Computed values

1. trigonal RbAgSeCl6 (P312): r2SCAN+rVV10 mn* parallel to the (001) plane 5.3 mₑ, electron effective mass me* along the c direction 2.2 mₑ
2. monoclinic Ac2CoSnO6 (C2/m): r2SCAN+U me* along b 1.1 mₑ, conduction-band effective mass at 6° from the normal to the (001) plane 1.5 mₑ, electron mass 6° off the a-axis 1.6 mₑ
3. TlSrSeCl (R3m): r2SCAN+rVV10 mn* parallel to the (001) plane 0.32 mₑ, electron effective mass me* along the c direction 0.40 mₑ
4. rhombohedral MgCoMn3O8 (R-3m): r2SCAN+U mn* parallel to the (001) plane 1.7 mₑ, electron effective mass me* along the c direction 1.9 mₑ
5. orthorhombic ScVIr2Sb2 (Pmn21): r²SCAN electron effective mass along the a axis 0.86 mₑ, electron effective mass me* along the c direction 0.88 mₑ, me* along b 3.3 mₑ
6. rhombohedral Tl2Sn(BO3)2 (R-3m): r2SCAN+rVV10 mn* parallel to the (001) plane 0.51 mₑ, electron effective mass me* along the c direction 1.1 mₑ
7. C16H12O2S2 (P21/c): r2SCAN+rVV10 electron effective mass along the a axis 1.2 mₑ, me* along b 37 mₑ
8. tetragonal Rb2MnCl2F2 (I4/mmm): r2SCAN+U mn* parallel to the (001) plane 0.51 mₑ, electron effective mass me* along the c direction 0.42 mₑ